Simulation summary

Crystal, Symmetry, Theory, Result
triclinic Au3IrOF4, P-1, r²SCAN, volumetric mass density 10.66 g cm⁻³; decomposition energy ΔEd (compound minus competing phases) 58 meV atom⁻¹; E_coh 3.55 eV/atom; DOS(EF) 0.20 per eV per atom
orthorhombic Ni2Rh2O5, Pba2, r²SCAN+U, volumetric mass density 7.38 g cm⁻³; decomposition energy ΔEd (compound minus competing phases) 87 meV atom⁻¹